{"compound": "tetragonal copper monoiodide(001) slab", "method": "r2SCAN+rVV10", "semilocal ionisation energy [eV]": 4.72, "semilocal electron affinity [eV]": 2.72, "experiment": "CuI (F-43m): ionisation energy 6 eV (photoemission threshold), electron affinity 3 eV"}
{"compound": "strontium in Ga32In4N36", "method": "VASP (PBE+U)", "level above the valence edge [eV]": 0.9031, "barrier to hole capture [eV]": 0.120, "log10 of the hole capture coefficient [cm³/s]": -7.23, "radiative electron capture coefficient [10⁻¹³ cm³/s]": 0.0645}
{"compound": "orthorhombic Ac2OsGa", "space_group": "No. 59", "method": "r2SCAN+rVV10", "magnetic moment [μB per atom]": 0.00}
{"compound": "langbeinite sulfate of potash magnesia(111) slab", "method": "r2SCAN meta-GGA", "surface energy [J/m²]": 0.74}
{"compound": "cubic MgIrSb", "space_group": "No. 216", "method": "r2SCAN meta-GGA", "formation energy [eV per atom]": -0.45}
{"compound": "orthorhombic CaPd6Cd", "space_group": "No. 51", "method": "r2SCAN meta-GGA", "formation energy [eV per atom]": -0.39}
{"compound": "Ho2IrPt", "space_group": "P4/mmm", "method": "r2SCAN meta-GGA", "formation energy [eV per atom]": -1.15}
{"compound": "Tm3Y2Pd2Tl", "space_group": "I-42m", "method": "r2SCAN meta-GGA", "remark": "4f moments left out", "magnetic moment [μB per atom]": 0.09}